First-principles data

* N<sub>3</sub>ZnZr<sub>4</sub> in P6<sub>3</sub>/mmc: r2SCAN density 6.94 g/cm³, energy above competing phases 62 meV/atom, cohesive energy 6.33 eV/atom, states at Fermi level 0.41 per eV per atom
* Cs<sub>2</sub>GaSe<sub>5</sub>Ta in C2: r²SCAN+rVV10 density 5.32 g/cm³, energy above competing phases 19 meV/atom, cohesive energy 4.10 eV/atom
* Ag<sub>3</sub>As<sub>4</sub>Sr<sub>4</sub> in P6<sub>3</sub>/mmc: r2SCAN density 5.56 g/cm³, energy above competing phases 39 meV/atom, cohesive energy 3.43 eV/atom, states at Fermi level 0.34 per eV per atom
* CPd<sub>8</sub>Ta<sub>4</sub> in Cmmm: r2SCAN density 13.55 g/cm³, cohesive energy 5.89 eV/atom, states at Fermi level 0.449 per eV per atom
* fluorite-type PtGa2 in Fm-3m: r2SCAN density 10.63 g/cm³, energy above competing phases -44 meV/atom, cohesive energy 4.42 eV/atom, states at Fermi level 0.36 per eV per atom
* Al<sub>2</sub>HfO<sub>5</sub> in P2/m: r2SCAN density 5.80 g/cm³, energy above competing phases 81 meV/atom, cohesive energy 6.88 eV/atom
* CaS<sub>2</sub>Se<sub>2</sub>Sn<sub>2</sub>Sr in I4/mmm: r2SCAN density 4.60 g/cm³, energy above competing phases 60 meV/atom, cohesive energy 4.07 eV/atom, states at Fermi level 0.00 per eV per atom
* MnV in Pm-3m: r2SCAN density 6.68 g/cm³, energy above competing phases -57 meV/atom, cohesive energy 4.17 eV/atom, states at Fermi level 0.62 per eV per atom
* AsCu<sub>3</sub>Te<sub>4</sub> in I-42m: r²SCAN+rVV10 density 6.18 g/cm³, energy above competing phases 13 meV/atom, cohesive energy 3.22 eV/atom, states at Fermi level 0.28 per eV per atom
* K<sub>3</sub>O<sub>4</sub>Sb in P-1: r²SCAN+rVV10 density 3.59 g/cm³, energy above competing phases -58 meV/atom, cohesive energy 3.91 eV/atom
* LaInSeS2 in Pnma: r²SCAN+rVV10 density 5.39 g/cm³, energy above competing phases 53 meV/atom, cohesive energy 4.73 eV/atom
* C<sub>3</sub>Nb<sub>2</sub>Zr in C2/m: r2SCAN density 7.35 g/cm³, energy above competing phases 8 meV/atom, cohesive energy 7.67 eV/atom, states at Fermi level 0.29 per eV per atom
* AlCu<sub>2</sub>Te<sub>3</sub> in Cmc2<sub>1</sub>: PBEsol density 5.73 g/cm³, states at Fermi level 0.42 per eV per atom
* Al<sub>14</sub>Ge<sub>2</sub>Na<sub>3</sub> in I4/mmm: r²SCAN+rVV10 density 2.80 g/cm³, energy above competing phases 47 meV/atom, cohesive energy 3.40 eV/atom, states at Fermi level 0.36 per eV per atom
* Br<sub>7</sub>H<sub>2</sub>Mg<sub>3</sub>Rb<sub>3</sub> in Cmcm: r²SCAN+rVV10 density 3.47 g/cm³, energy above competing phases 39 meV/atom, cohesive energy 3.05 eV/atom
* Na3Sr2GaAs2Te2 in Ibam: r²SCAN+rVV10 density 4.14 g/cm³, energy above competing phases 61 meV/atom, cohesive energy 3.26 eV/atom
* Bi<sub>4</sub>LaRb<sub>5</sub>Te<sub>10</sub> in C2/m: r²SCAN+rVV10 density 5.74 g/cm³, energy above competing phases 5 meV/atom, cohesive energy 3.11 eV/atom
* CsSScSe<sub>2</sub>Zn in Cmcm: r2SCAN density 4.45 g/cm³, energy above competing phases 1 meV/atom, cohesive energy 3.96 eV/atom
* LiBaYS3 in Cmcm: r2SCAN density 3.84 g/cm³, energy above competing phases -23 meV/atom, cohesive energy 5.02 eV/atom
* Ba4Ni3Cr(P2O7)4 in P1: r²SCAN+U density 4.26 g/cm³, energy above competing phases 11 meV/atom
* GeO<sub>6</sub>Ti<sub>2</sub> in I4<sub>1</sub>/amd: r2SCAN density 4.38 g/cm³, energy above competing phases 42 meV/atom, cohesive energy 6.15 eV/atom
* Al<sub>4</sub>Ir<sub>2</sub>Mn in Immm: r2SCAN density 9.30 g/cm³, energy above competing phases 141 meV/atom, cohesive energy 5.26 eV/atom, states at Fermi level 0.31 per eV per atom
* Co<sub>4</sub>LiP<sub>12</sub> in Im-3: r2SCAN density 4.43 g/cm³, energy above competing phases 42 meV/atom, cohesive energy 4.09 eV/atom, states at Fermi level 0.31 per eV per atom
* InAlP2 in Pmc21: r2SCAN density 3.68 g/cm³, cohesive energy 3.74 eV/atom